Within r2SCAN, lithium metatantalate (LiTaO3) [R3c] (LiNbO3 prototype, fully relaxed shear in the (0001)[-1100] slip system) (remark: not checked against measurements; approximate; only a few wavevectors were tested) is found to have a true stress at the first instability (an elastic one) of 13.3 GPa and an engineering shear strain at the first instability of 16.1 %.

Within r2SCAN, lithium metaniobate (LiNbO3) [R3c] (LiNbO3 structure, strained along the (0001) normal, in-plane lattice vectors fixed) (remark: not checked against measurements; approximate; only a few wavevectors were tested) is found to have a true stress at the first instability (an elastic one) of 18.4 GPa and an engineering tensile strain at the first instability of 9.8 %.

Within r2SCAN, WSi2 [I4/mmm] (C11b structure, under a constant hydrostatic pressure of 4 GPa, in tension along [100], other stresses relaxed, stress and strain counted from the hydrostatic state) (remark: not checked against measurements; approximate; only a few wavevectors were tested) is found to have a true stress at the first instability (by a soft phonon) of 40.3 GPa and an engineering tensile strain at the first instability of 13.6 %.

Within r2SCAN, carbon (C) [Fd-3m] (pure shear stress on the (001) plane in the [100] direction) (remark: not checked against measurements; approximate; only a few wavevectors were tested) is found to have a true stress at the first instability (an elastic one) of 128.5 GPa and an engineering shear strain at the first instability of 28.2 %.

NiAl [Pm-3m] (in tension along [110], other stresses relaxed) was studied in r2SCAN (remark: not checked against measurements; approximate; only a few wavevectors were tested), where its true stress at the first instability (by a soft phonon) equals 17.5 GPa and its engineering tensile strain at the first instability equals 8.6 %.

titanium(III) nitride (TiN) [Fm-3m] (tensile axis ∥ [111], all other σij = 0) was studied in r2SCAN (remark: not checked against measurements; approximate; only a few wavevectors were tested), where its true stress at the first instability (by a soft phonon) equals 60.9 GPa and its engineering tensile strain at the first instability equals 15.0 %.

Within r2SCAN, zirconium(III) nitride (ZrN) [Fm-3m] (tensile axis ∥ [100], all other σij = 0) (remark: not checked against measurements; approximate; only a few wavevectors were tested) is found to have a true stress at the first instability (by a soft phonon) of 28.3 GPa and an engineering tensile strain at the first instability of 9.5 %.

Within r2SCAN, ruthenium monoaluminide (RuAl) [Pm-3m] ((100) biaxial tension, equal in-plane strains, zero out-of-plane normal stress) (remark: not checked against measurements; run without spin, though a magnetic state lies lower at the highest stress; approximate; only a few wavevectors were tested) is found to have a true stress at the first instability (by a soft phonon) of 29.1 GPa and an engineering biaxial strain at the first instability of 11.3 %.

Within r2SCAN, calcium difluoride (CaF2) [Fm-3m] (fluorite structure, uniaxial tension along [111], all other stress components relaxed) (remark: not checked against measurements; approximate; only a few wavevectors were tested) is found to have a true stress at the first instability (by a soft phonon) of 6.36 GPa and an engineering tensile strain at the first instability of 11.2 %.

elemental tantalum (Ta) [Im-3m] (uniaxial strain εzz, z ⊥ (110), εxx = εyy = εxy = 0) was studied in r2SCAN (remark: not checked against measurements; approximate; only a few wavevectors were tested), where its true stress at the first instability (by a soft phonon) equals 18.9 GPa and its engineering tensile strain at the first instability equals 8.1 %.

Within r2SCAN, RuSi [Pm-3m] (in tension along [111], other stresses relaxed) (remark: not checked against measurements; approximate; only a few wavevectors were tested) is found to have a true stress at the first instability (by a soft phonon) of 14.1 GPa and an engineering tensile strain at the first instability of 7.7 %.

Within r2SCAN, indium monophosphide (InP) [F-43m] (relaxed [100] tensile loading at a fixed hydrostatic pressure of 8 GPa, with the pressurized crystal as the stress and strain reference) (remark: not checked against measurements; approximate; only a few wavevectors were tested) is found to have a true stress at the first instability (an elastic one) of 16.1 GPa and an engineering tensile strain at the first instability of 18.9 %.

Ru [P63/mmc] (in shear on (10-10) along [-12-10], other stresses relaxed) was studied in r2SCAN (remark: not checked against measurements; approximate; only a few wavevectors were tested), where its true stress at the first instability (by a soft phonon) equals 20.0 GPa and its engineering shear strain at the first instability equals 11.5 %.

cobalt disilicide (CoSi2) [Fm-3m] (fluorite-type structure, under a constant hydrostatic pressure of 8 GPa, in shear on (001) along [110], other stresses relaxed, stress and strain counted from the hydrostatic state) was studied in r2SCAN (remark: not checked against measurements; approximate; only a few wavevectors were tested), where its true stress at the first instability (by a soft phonon) equals 10.2 GPa and its engineering shear strain at the first instability equals 10.5 %.

copper (Cu) [Fm-3m] (uniaxial strain εzz, z ⊥ (110), εxx = εyy = εxy = 0) was studied in r2SCAN (remark: not checked against measurements; approximate; only a few wavevectors were tested), where its true stress at the first instability (an elastic one) equals 18.1 GPa and its engineering tensile strain at the first instability equals 13.2 %.

moly disilicide (MoSi2) [I4/mmm] (C11b-type structure, uniaxially strained normal to (110), without Poisson contraction) was studied in r2SCAN (remark: not checked against measurements; approximate; only a few wavevectors were tested), where its true stress at the first instability (by a soft phonon) equals 32.7 GPa and its engineering tensile strain at the first instability equals 11.0 %.

Within r2SCAN, iridium (Ir) [Fm-3m] (relaxed [100] tensile loading at a fixed hydrostatic pressure of 4 GPa, with the pressurized crystal as the stress and strain reference) (remark: not checked against measurements; approximate; only a few wavevectors were tested) is found to have a true stress at the first instability (by a soft phonon) of 43.3 GPa and an engineering tensile strain at the first instability of 11.1 %.